Calculated properties

According to r²SCAN, Co on the Au site (Co_Au) in A15 Ta3Au (Pm-3n, #223) (1 in 8) has a near-Fermi-level density of states (DOS, window half-width ≈ 0.4 eV) of 1.048 states/eV per atom. At the r2SCAN+SOC level, platinum monoboride(10-10) (P-3m1, #164) (15.9 Å film) shows an electron work function of 5.50 eV. At the r²SCAN level, a neutral Bi vacancy (V_Bi) in Ti6InBi (Pm-3, #200) (32-atom cell, from the pure elements) shows a ΔEf of 3.89 eV. At the HLE17 level, a neutral S antisite on the Se site (S_Se) (site 1 of 5) in Ta2W3S5Se5 (Cm, #8) (30-atom cell) shows a near-Fermi-level density of states (DOS, window half-width ≈ 0.4 eV) of 0.267 states/eV per atom. At the LDA level, Sn2HgBi2 (P-1, #2) (remark: doubtful: it includes the strain energy of another functional's geometry) shows a heat of formation of 0.01 eV/atom. At the r²SCAN level, a neutral Nb vacancy (V_Nb) (site 5 of 5) in HfNb11 (C2/m, #12) (36-atom cell) shows a near-Fermi-level density of states (DOS, window half-width ≈ 0.4 eV) of 1.325 states/eV per atom. At the r2SCAN0 level, Gd2O3 (Ia-3) shows a theoretical largest energy gap near the Fermi level of 6.043 eV, a theoretical highest occupied to lowest unoccupied eigenvalue gap of 6.043 eV and a largest single-site spin moment (m_max) of 6.899 Bohr magnetons. Experimentally, it has a band gap of 5.3 eV (bixbyite). At the MACE-MPA-0 (machine-learned potential) level, Na substituting for Li (site 1 of 2) in Li2PbGeCl6 (R3) (1 in 6) shows a substitution energy of 0.00 eV.